compound, case, functional, remark, result
aqueous-phase ligand substitution [Cu(H₂O)₆]²⁺ + C₆H₄N₃⁻ → [Cu(C₆H₄N₃)(H₂O)₄]⁺ + 2 H₂O, "ligand, in any protonation state: benzotriazole", ωB97M-V/SMD//B3LYP-D4 with no outer waters, this method missed its lab check; the method's mean absolute error on like measurements is 8.1 log units, lg K for complex formation at 25 °C 11.1; standard Gibbs energy of reaction (ΔrG°) at 25 °C -63.4 kJ/mol
reaction [Ru(H₂O)₆]³⁺ + C₂H₄NO₂⁻ ⇌ [Ru(C₂H₄NO₂)(H₂O)₄]²⁺ + 2 H₂O in aqueous solution, "ligand, in any protonation state: glycinate", r2SCAN-D4/SMD//B3LYP-D4 with 12 explicit outer waters, the same calculation in ωB97M-V/SMD missed its lab check; the method's mean absolute error on like measurements is 1.9 log units, lg K for complex formation at 25 °C 12.7
the aqueous equilibrium [Cu(H2O)4]⁺ + C2H2N3⁻ ⇌ [Cu(C2H3N3)(OH)] + 3 H2O, "ligand, in any protonation state: 1,2,4-triazole", r2SCAN-D4/SMD//B3LYP-D4 with 12 explicit outer waters, the same calculation in ωB97M-V/SMD missed its lab check; the method's mean absolute error on like measurements is 1.9 log units, lg K for complex formation at 25 °C 8.4
aqueous complexation of [Ga(C₆H₄O₂)(H₂O)₄]⁺ by C₆H₄O₂²⁻ yielding [Ga(C₆H₄O₂)₂(H₂O)]⁻ + 3 H₂O, "ligand, in any protonation state: catecholate", ωB97M-V/SMD//B3LYP-D4 with no outer waters, this method missed its lab check; the method's mean absolute error on like measurements is 8.1 log units, lg K for complex formation at 25 °C 34.8; standard Gibbs energy of reaction (ΔrG°) at 25 °C -198.7 kJ/mol
the aqueous equilibrium [Pt(H2O)4]²⁺ + C2O4²⁻ ⇌ [Pt(C2O4)(H2O)2] + 2 H2O, "ligand, in any protonation state: oxalate", ωB97M-V/C-PCM//B3LYP-D4 with no outer waters, the same calculation in ωB97M-V/SMD missed its lab check, lg K for complex formation at 25 °C 36.4
the aqueous equilibrium [Ga(H2O)6]³⁺ + NO2⁻ ⇌ [Ga(NO2)(H2O)5]²⁺ + H2O, "ligand, in any protonation state: nitrite", ωB97M-V/SMD//B3LYP-D4 with 12 explicit outer waters plus a DLPNO-CCSD(T) correction found without them, the same calculation in ωB97M-V/SMD missed its lab check; the method's mean absolute error on like measurements is 2.3 log units, lg K for complex formation at 25 °C 4.4
reaction [Ga(H₂O)₆]³⁺ + C₂H₃N₄⁻ ⇌ [Ga(C₂H₄N₄)(OH)(H₂O)₄]²⁺ + H₂O in aqueous solution, "ligand, in any protonation state: 3-amino-1,2,4-triazole", ωB97M-V/C-PCM//B3LYP-D4 with no outer waters, the same calculation in ωB97M-V/SMD missed its lab check, lg K for complex formation at 25 °C 34.9
aqueous equilibrium [CoCl3(H2O)3]⁻ + Cl⁻ ⇌ [CoCl4]²⁻ + 3 H2O, -, ωB97M-V/C-PCM//B3LYP-D4 with no outer waters, the same calculation in ωB97M-V/SMD missed its lab check, lg K for complex formation at 25 °C 5.7
reaction of [Zn(H₂O)₆]²⁺ with C₂H₂N₃⁻ in water to give [Zn(C₂H₂N₃)(H₂O)₅]⁺ and H₂O, "ligand, in any protonation state: 1,2,3-triazole", ωB97M-V/C-PCM//B3LYP-D4 with no outer waters, the same calculation in ωB97M-V/SMD missed its lab check, lg K for complex formation at 25 °C 10.9
substitution of Br⁻ for H₂O in [AuBr₂(H₂O)₂]⁺ to form [AuBr₃(H₂O)] in aqueous solution, -, ωB97M-V/SMD//B3LYP-D4 with 12 explicit outer waters, this method missed its lab check; the method's mean absolute error on like measurements is 1.8 log units, lg K for complex formation at 25 °C 5.9; standard Gibbs energy of reaction (ΔrG°) at 25 °C -33.9 kJ/mol
reaction [Ru(H₂O)₆]³⁺ + C₆H₄NO₂⁻ ⇌ [Ru(C₆H₄NO₂)(H₂O)₄]²⁺ + 2 H₂O in aqueous solution, "ligand, in any protonation state: picolinate", LC-ωPBE-D3(BJ)/SMD//B3LYP-D4 with no outer waters, the same calculation in ωB97M-V/SMD missed its lab check; the method's mean absolute error on like measurements is 8.8 log units, lg K for complex formation at 25 °C 28.7
displacement of one H₂O from aqueous [Ru(H₂O)₆]³⁺ by SO₄²⁻ to form [Ru(SO₄)(H₂O)₅]⁺, "ligand, in any protonation state: sulfate", PBE0-D3(BJ)/SMD//B3LYP-D4 with 12 explicit outer waters, the same calculation in ωB97M-V/SMD missed its lab check; the method's mean absolute error on like measurements is 2.2 log units; a structure keeps a stray imaginary mode, lg K for complex formation at 25 °C 5.9